Calculated properties

Zn2Sn2AsP2Sb [P1]
functional: r2SCAN
atomic volume: 25 Å³/atom